LaLuO3 (space group P-3m1), neutral Lu vacancy, 30-atom cell, from the pure elements | GGA-PBEsol | defect formation energy 12.33 eV
Ni9PtFe2 (space group P4/mmm, no. 123) | PET-OMat-S (machine-learned potential) | elastic constant C44 124.4 GPa | Poisson's ratio (Hill average) 0.290
ZnK4P2 (space group R-3m, no. 166), Eu substitutional on K (EuK) (10-fold site), on 1 of 16 sublattice sites | GGA-PBEsol | calculated widest gap near the Fermi level 0.852 eV | calculated gap between filled and empty levels 0.000 eV
TlCu2Te2 (space group I4/mmm, no. 139), neutral Cu-on-Tl antisite (CuTl), 25-atom supercell, referenced to the pure elements | BLYP (remark: doubtful: it includes the strain energy of another functional's geometry) | defect formation energy 1.21 eV
ordered Hf0.5Zr0.5Se2 (space group C2/m, no. 12), 2D sheet, N = 2 layers | HSE | calculated band gap 0.96 eV
Ni3P2Cl2 (space group C2/m) | GGA-PBE | lowest optical phonon at the zone centre (negative if imaginary) -72.74 cm⁻¹
AlRe3 (space group Cmcm, no. 63), Ga substitutional on Al (GaAl), on 1 of 6 sublattice sites | r²SCAN | lattice constant a 2.818 Å | lattice constant b 11.05 Å | lattice constant c 7.554 Å | mean distance from the doped site to its 10 nearest neighbours 2.675 Å | change in volume per atom 0.189 %
Bi3SbTe6, 2D sheet | HSE06@PBE | ionization potential 5.36 eV